DFT results

Crystal, Symmetry, Case, Method, Result
Ni2Sc3Si3(001) slab, "Cmcm, no. 63", NSP calculation, r2SCAN, surface energy γ 1.60 J/m^2
AlFe2Sc6, "Immm, no. 71", -, r2SCAN, shear modulus 36 GPa; E 93 GPa